Calculated properties

| Compound | Space group | System | Theory | Remark | Result | lab value |
|---|---|---|---|---|---|---|
| AuCu$_3$Sn$_4$ | No. 10 | Bi on the Sn site (Bi$_{Sn}$) (next to 2 Au and 4 Cu), 1 in 16 | vdW-DF | doubtful: it includes the strain energy of another functional's geometry | substitution energy E$_{sub}$ 0.2 eV | - |
| InGaAl2O6 | R3 | - | RPBE+D3 | doubtful | directional harmonic mean hole mass ⟨1/m$_h$*⟩⁻¹ 1.723 m₀ | - |
| zinc-blende InAs | F-43m | neutral As vacancy, 32-atom cell | HSE06+D4 | - | theoretical largest gap near E$_F$ 0.764 eV; theoretical occupied-unoccupied gap 0.000 eV; maximum local spin moment 0.048 μB | undoped InAs (sphalerite, F-43m): band gap 0.36 eV (at Γ) |
| W$_3$S$_5$Te | No. 8 | sheet, 2 layers | PBE+D3(BJ) | - | energy of cleavage 0.6 J/m^2 | - |